Calculated properties

Calculations on an ultrathin sheet of Sb₂Te₃ (strained +1.5% along both in-plane axes) with HSE yield an electron affinity χ of 4.39 eV.
Calculations on an ultrathin sheet of ReTaS₄ with RPBE yield an electron affinity χ of 4.41 eV.
Calculations on an ultrathin sheet of SnZrS₂Se₂ with r²SCAN (remark: doubtful) yield an electron affinity χ of 6.25 eV.
With GGA-PBE, we obtain for an ultrathin sheet of InS (at the lattice parameters of InSe) an electron affinity χ of 5.13 eV.
With GGA-PBEsol, we obtain for an ultrathin sheet of GaP an electron affinity χ of 4.21 eV.
Calculations on an ultrathin sheet of GeSe with PBE+SOC yield an electron affinity χ of 3.39 eV.
With WC, we obtain for an ultrathin sheet of Bi₂MgSe₄ (at the lattice parameters of MgIn₂Se₄) an electron affinity χ of 4.53 eV.
Calculations on an ultrathin sheet of PtSe₂ (strained +2% along both in-plane axes) with GGA-PBE yield an electron affinity χ of 4.45 eV.
Calculations on an ultrathin sheet of PbO with HSE yield an electron affinity χ of 1.78 eV.
Calculations on an ultrathin sheet of Hf₃S₅Se with HSE06@PBE yield an electron affinity χ of 4.72 eV.
With GGA-PBEsol, we obtain for an ultrathin sheet of In₈Te₄Se₃S (remark: doubtful) an electron affinity χ of 4.22 eV.
Calculations on an ultrathin sheet of NiClI (strained -0.5% along both in-plane axes) with vdW-DF2 (remark: doubtful) yield an electron affinity χ of 6.16 eV.